Calculations on a surface O atom (bonded to Hf, and to Hf of the adsorbate; level with the adsorbate-free surface's top heavy atom) beside the adsorbed product of the step O-HfCl3* + H2O → O-HfCl2(OH)* + HCl (earlier: HfCl4 binds at O-H and loses Cl as HCl) on amorphous HfO2 with 6.7 OH per nm² (coverage 0.84 per nm²) with PBEsol ΔSCF on r²SCAN+rVV10 geometries (remark: its lab check passed, but had no case like this; one small patch, and a learned potential made the glass; the product may have lower forms) yield a core-level O 1s binding energy (from the vacuum level of the adsorbate-free surface, calibrated to one measured line) of 534.80 eV and a core-level O 1s binding-energy shift (relative to the substrate's own line) of 0.28 eV.
With r²SCAN ΔSCF on r²SCAN+rVV10 geometries, we obtain for a surface O atom (bonded to H and Al, and to Al of the adsorbate; 0.2 Å below the adsorbate-free surface's top heavy atom) beside reacted AlMe3 (split into C2H6Al (on O) and CH3 (on Al)) on amorphous Al2O3 with 7.2 OH groups/nm² (coverage 0.90 per nm²) (remark: its lab check passed, but had no case like this; one small patch, and a learned potential made the glass; the surface is metastable, as it has a lower form; other products may be lower) a core-level O 1s binding energy (from the vacuum level of the adsorbate-free surface, calibrated to one measured line) of 537.93 eV, a core-level O 1s binding-energy shift (relative to the substrate's own line) of 1.90 eV, an initial-state part of the O 1s shift (relative to the substrate's own line) of 0.93 eV and a final-state (screening) part of the O 1s shift (relative to the substrate's own line) of 0.97 eV.
Calculations on an O atom (in Cl3H2Hf2O3; bonded to H and Hf; accepting an H bond from O) of the adsorbed product of the step Hf-O-H* + HfCl4 → Hf-O-HfCl3* + HCl (earlier: HfCl4 binds at O-H and loses Cl as HCl, then H2O replaces the grafted group's Cl with OH, releasing HCl (three times)) on α-cristobalite SiO2(101) with 4.9 single silanols per nm² (coverage 0.61 per nm²) with PBEsol ΔSCF on r²SCAN+rVV10 geometries (remark: its lab check passed, but had no case like this; the product may have lower forms) yield a core-level O 1s binding energy (from the vacuum level of the adsorbate-free surface, calibrated to one measured line) of 538.17 eV and a core-level O 1s binding-energy shift (relative to the substrate's own line) of 0.23 eV.
With PBEsol ΔSCF on r²SCAN+rVV10 geometries, we obtain for an O atom (bonded to H and O) of intact adsorbed H2O2 on bare Rh(111) (coverage 1.01 per nm²) (remark: at best metastable, as a reacted form is lower) a core-level O 1s binding energy (from the Fermi level, calibrated to one measured line) of 531.62 eV.
With PBEsol ΔSCF on r²SCAN+rVV10 geometries, we obtain for a surface O atom (bonded to 3 Zr, and to Hf of the adsorbate; 0.5 Å below the adsorbate-free surface's top heavy atom) beside the adsorbed product of the step Hf(NEtMe)4 → Hf(NEtMe)3* + NEtMe* on clean m-ZrO2(-111) (coverage 0.75 per nm²) (remark: its lab check passed, but had no case like this; the product may have lower forms) a core-level O 1s binding energy (from the vacuum level of the adsorbate-free surface, calibrated to one measured line) of 535.19 eV and a core-level O 1s binding-energy shift (relative to the substrate's own line) of -0.14 eV.
Calculations on an O atom (in C5MoO5; bonded to C; 3.4 Å above the adsorbate-free surface's top heavy atom) of reacted Mo(CO)6 (split into C5MoO5 (on Mo and O) and CO (on Mo)) on p(2×1)-O/Mo(110) (0.5 ML, threefold hollow) (coverage 0.89 per nm²) with RPBE ΔSCF on r²SCAN+rVV10 geometries (remark: its lab check passed, but had no case like this; other products may be lower) yield a core-level O 1s binding energy (from the Fermi level, calibrated to one measured line) of 532.55 eV.
Calculations on the mean line of the regular O atoms inside the amorphous ZrO2 in a stack of Si(001)/SiO2/ZrO2 stack with PBEsol ΔSCF on HSE06 geometries (remark: one small model of the interface; includes this model's interface dipole) yield a core-level O 1s binding energy (from the valence band maximum of Si, calibrated to one measured line) of 530.91 eV.
Calculations on an O atom (in C2H4O; bonded to C, and to Si of the surface) of reacted MeCHO (inserted into a surface Si-Si bond) on Si(100)-(2×1), with one Cl on each dimer atom (coverage 0.85 per nm²) with r²SCAN ΔSCF on r²SCAN+rVV10 geometries (remark: other products may be lower) yield a core-level O 1s binding energy (from the vacuum level of the adsorbate-free surface, calibrated to one measured line) of 537.18 eV.